{"compound": "Au2Sn3", "space_group": "R-3c", "system": "(10-11) surface, 5.9 Å film", "method": "LDA", "computed band gap [eV]": 0.0}
{"compound": "Nb1 Ti1", "system": "(110) thin film, ca. 10 Å thick, outermost niobium exchanged for aluminum", "method": "HSE12s", "computed band gap [eV]": 0.0}
{"compound": "tetragonal Br5 In1 K4", "space_group": "#87", "system": "(001)-oriented surface, film 13.1 angstroms in thickness", "method": "HISS", "computed band gap [eV]": 4.5}
{"compound": "hexagonal Ba1 Mo3 Se3", "space_group": "#176", "system": "(0001)-oriented surface, film 11.2 angstroms in thickness", "method": "HISS", "computed band gap [eV]": 0.0}
{"compound": "orthorhombic O7 P2 Zr1", "space_group": "#58", "method": "HSE03", "computed band gap [eV]": 5.8}
{"compound": "orthorhombic Al2 N1 P1", "space_group": "#26", "system": "(110)-oriented surface, film 12.0 angstroms in thickness", "method": "LDA", "computed band gap [eV]": 1.5}
{"compound": "Ga4AlAs5", "space_group": "Imm2", "system": "(100) surface, 4.0 Å film", "method": "HSE06@PBE", "computed band gap [eV]": 2.4, "experiment": "Al0.2Ga0.8As (alloy, F-43m): band gap = 1.76 eV (film, low temperature, -400 mV bias, photocurrent onset)"}
{"compound": "monoclinic Ag2 Se1 Te2", "space_group": "#12", "system": "(001)-oriented surface, film 17.1 angstroms in thickness", "method": "HSE", "computed band gap [eV]": 0.0}
{"compound": "CaRu2Ga3", "space_group": "Cmcm", "system": "(110) surface, 18.1 Å film", "method": "HSE", "computed band gap [eV]": 0.0}
{"compound": "hexagonal Ge2 Pd3 Si1 Ti3", "space_group": "#189", "method": "TM", "computed band gap [eV]": 0.0}
{"compound": "LaZn4", "space_group": "Cmcm", "method": "HSE", "computed band gap [eV]": 0.0}
{"compound": "orthorhombic Pt1 Y3", "space_group": "#62", "method": "HISS", "computed band gap [eV]": 0.0}
{"compound": "cubic Al2 Rh1 Ru1", "space_group": "#225", "system": "(110)-oriented surface, film 8.4 angstroms in thickness", "method": "HSEsol", "computed band gap [eV]": 0.0}
{"compound": "monoclinic Hg1 Ir2 La2 Rh1", "space_group": "#12", "method": "r²SCAN", "computed band gap [eV]": 0.0}
{"compound": "Au2 Cu3", "system": "(001) thin film, ca. 15 Å thick, outermost gold exchanged for silver", "method": "LDA", "computed band gap [eV]": 0.0}
{"compound": "AgSnSiSe4", "space_group": "C2", "method": "HSE12", "computed band gap [eV]": 0.0}
{"compound": "monoclinic O4 W1 Zn1", "space_group": "#14", "system": "(010)-oriented surface, film 4.7 angstroms in thickness", "method": "r2SCAN+SOC", "remark": "doubtful: the cells may differ in a second way, such as a distortion that only some of them made, so their differences needn't come from the stated change", "computed band gap [eV]": 3.3}
{"compound": "Pd7SnPb7", "space_group": "Pm", "method": "GGA-PBEsol", "computed band gap [eV]": 0.0}
{"compound": "tetragonal Ag1 Ga1 Zn2", "space_group": "#123", "system": "(110)-oriented surface, film 9.6 angstroms in thickness", "method": "HSE", "computed band gap [eV]": 0.0}
{"compound": "tetragonal Ca1 Ge1 Ni1", "space_group": "#129", "system": "(100)-oriented surface, film 12.4 angstroms in thickness", "method": "SCAN+rVV10", "computed band gap [eV]": 0.0}
{"compound": "MgTi2Ir2", "space_group": "P4/mbm", "system": "(101) surface, 10.9 Å film", "method": "r²SCAN", "computed band gap [eV]": 0.0}
{"compound": "Au8ZnAl2", "space_group": "P-1", "system": "(001) surface, 13.2 Å film", "method": "GGA-PBEsol", "computed band gap [eV]": 0.0}
{"compound": "VIr2Te4Se2", "space_group": "Cm", "method": "N12", "computed band gap [eV]": 0.0}
{"compound": "orthorhombic Al2 As3 B1", "space_group": "#44", "method": "WC", "computed band gap [eV]": 0.6}